First-principles data

## zincblende gallium(III) arsenide, pair made of a gallium vacancy and an oxygen-for-arsenic substitution (VGa–OAs), charge 0, spin 1, about Cs symmetry, nucleus: As with 4 Ga at 2.45 to 2.49 Å, 6.77 Å from the atom with the most spin, mean of 2 alike
PBEsol on HSE06 geometries results
remark: the isotropic part lacks core polarization; in a test radical the isotropic part was over 25% off the all-electron value
isotropic ⁷⁵As hyperfine coupling a: 9.07 MHz
axial ⁷⁵As hyperfine coupling b (A∥ = a + 2b): 3.59 MHz